DFT results

- Ru(0001)-(2×2)-O (hcp hollow, 1/4 ML), band of the antisymmetric deformation of CH3 bonded to N (mixed with the antisymmetric deformation of CH3 bonded to Si; the 2nd highest in wavenumber of 3 such; 2 modes per cell) at the reacting site after the step SiMe3(NMe2) → SiMe3* + NMe2*, slab model with a cell area of 1.0 nm²: DFT (PBEsol) (remark: not checked against measurements; the product may have lower forms) IR band intensity per simulation cell (electric field along the surface normal) 2.1 km/mol
- SiH2I2* dissociation to SiH2I* + I* on the (111) face of Si-terminated CoSi2 carrying 3.4 acetylacetonate per nm², 1.49 nm² cell, acac: acetylacetonate: harmonic transition-state theory on rev-vdW-DF2 (remark: this method missed its lab check on clean surfaces' barriers; the surface itself rearranges; the layer rearranges into a lower form than its reference; the layer has a lower arrangement that the search missed; counts from the reactant's rearranged layer; the top may be too high, as its layer is in a higher form than the reactant's; the barrier may be too low, as DFT didn't follow the whole path; a lower path may have been missed) log10(k_f/s⁻¹) at 200 °C 3.8, log10(k_f/s⁻¹) at 300 °C 5.2, log10(k_f/s⁻¹) at 400 °C 6.2
- hydroxylated α-cristobalite SiO2(101) (single silanols, 4.9 OH/nm²), O atom (in C8H24N4O3Ta; bonded to C, O and Ta) of the adsorbed product of the step O-Ta(NMe2)4* + O3 → O-Ta(NMe2)3(NMeCH2-OOOH)* (earlier: Ta(NMe2)5 binds at O-H and loses NMe2 as HNMe2), adsorption density 0.61 nm⁻²: r2SCAN ΔSCF on r2SCAN+rVV10 geometries (remark: not checked against measurements; the product may have lower forms; less sure, as electrons probably drifted into a level that the hole pulls down) O 1s BE shift (reference: O attached to O in O3 vapor) -2.97 eV, final-state contribution ΔE_final to the O 1s BE shift from O bonded to a neighboring O in gaseous O3 -2.30 eV
- O2 on the fluorinated rutile GeO2(110) surface carrying 5.6 terminal and 5.6 bridging F atoms per nm², adsorbed as the whole molecule, 0.93 per square nanometre: rev-vdW-DF2//r2SCAN+rVV10 (remark: not checked against measurements; depends on the slab's thickness) adsorption energy, negative when adsorption is favourable -0.10 eV